First-principles data

formula; space group; case; method; remark; result
LiGaGe; F-43m; -; vdW-DF-C09; -; "density of states within about 0.4 eV of the Fermi level 0.060 states/eV per atom; shear modulus (Hill average) 38.08 GPa; Young's modulus (Hill average) 92.50 GPa; elastic constant C11 92.53 GPa; elastic constant C12 34.71 GPa; elastic constant C44 45.80 GPa"
Pt4Se4TeS3; P3m1; -; vdW-DF2; -; density of states within about 0.4 eV of the Fermi level 0.222 states/eV per atom
Ta4NbVN6; P-6; -; rSCAN; -; density of states within about 0.4 eV of the Fermi level 0.179 states/eV per atom
MoVTe4; P-6m2; -; GGA-PBE; -; "density of states within about 0.4 eV of the Fermi level 0.333 states/eV per atom; spin polarisation near the Fermi level -18.07 %; largest spin moment on one atom 0.879 μB"
AuCdSb; F-43m; -; GGA-PBE; doubtful; density of states within about 0.4 eV of the Fermi level 0.353 states/eV per atom
TiMoTe4; P-6m2; neutral Te-on-Mo antisite, supercell of 24 atoms; rev-vdW-DF2; -; density of states within about 0.4 eV of the Fermi level 0.659 states/eV per atom
AlB2-type TiB2; P6/mmm; -; GGA-PBE; -; "density of states within about 0.4 eV of the Fermi level 0.134 states/eV per atom; Drude plasma energy (mean over directions) 3.626 eV; Drude plasma energy (in the basal plane) 3.717 eV; Drude plasma energy (along c) 3.437 eV; resistivity times mean free path, ρλ (mean over directions) 22.16 10⁻¹⁶ Ω m²; resistivity times mean free path, ρλ (in the basal plane) 20.40 10⁻¹⁶ Ω m²"
dyscrasite (Ag3Sb); Pmm2; Zn incorporated on the Ag sublattice (site 2 of 3), -0.5% equibiaxial strain parallel to (001), Zn doping level 8.33%; PBE+D4; -; density of states within about 0.4 eV of the Fermi level 0.289 states/eV per atom
Hf2TiC3; P2/m; V substituting for Ti, 1 in 4; GGA-PBE; -; density of states within about 0.4 eV of the Fermi level 0.198 states/eV per atom
TaNbVN3; P3m1; -; DFT-LDA; -; density of states within about 0.4 eV of the Fermi level 0.151 states/eV per atom
ordered W0.5Mo0.5Pt; Pmm2; Au incorporated on the Pt sublattice (site 1 of 2), 6.25% Au doping; rVV10; -; density of states within about 0.4 eV of the Fermi level 0.654 states/eV per atom
RuCu2Al6; P-3m1; Ni incorporated on the Cu sublattice, substitution level 1/8; GGA-PBEsol; -; density of states within about 0.4 eV of the Fermi level 0.392 states/eV per atom
InSnO3Br; Pmmm; Sb substituting for Sn, 1 in 4; GGA-PBEsol; -; density of states within about 0.4 eV of the Fermi level 0.071 states/eV per atom
CoNiCu2; Cm; -; GGA-PBE; -; "density of states within about 0.4 eV of the Fermi level 1.005 states/eV per atom; spin polarisation near the Fermi level -61.68 %; largest spin moment on one atom 1.726 μB"
YGa2; P6/mmm; neutral Ga-on-Y antisite, supercell of 24 atoms; RPBE; -; density of states within about 0.4 eV of the Fermi level 0.444 states/eV per atom
SnSi2Ge3; P3m1; -; GGA-PBE; -; density of states within about 0.4 eV of the Fermi level 0.084 states/eV per atom
HfAl3; C2/m; neutral Hf-site vacancy, supercell of 32 atoms; r²SCAN; -; density of states within about 0.4 eV of the Fermi level 0.277 states/eV per atom
C49 HfSi2; Cmcm; neutral Hf-on-Si antisite (next to 6 Hf and 2 Si), supercell of 30 atoms; WC; -; density of states within about 0.4 eV of the Fermi level 0.272 states/eV per atom
HfNbZr4Ti2Si8; Pm; -; PW91; -; density of states within about 0.4 eV of the Fermi level 0.378 states/eV per atom
RuPdSi4; R-3m; neutral Pd-on-Ru antisite, 24-atom cell; GGA-PBEsol; -; density of states within about 0.4 eV of the Fermi level 0.266 states/eV per atom
cubic Laves phase HfZn2; -; -; GGA-PBEsol; doubtful; density of states within about 0.4 eV of the Fermi level 0.907 states/eV per atom
fluorite-type LuH2; Fm-3m; neutral H-site vacancy, supercell of 24 atoms; vdW-DF-C09; -; density of states within about 0.4 eV of the Fermi level 0.234 states/eV per atom
NbTiS4; Pmn2_1; -; GFN1-xTB (tight binding); doubtful: it relaxed to a cell whose proportions differ from the given one's by over 8%; density of states within about 0.4 eV of the Fermi level 1.231 states/eV per atom
ordered Hf0.5Ti0.5N; P4/mmm; -; WC; -; density of states within about 0.4 eV of the Fermi level 0.389 states/eV per atom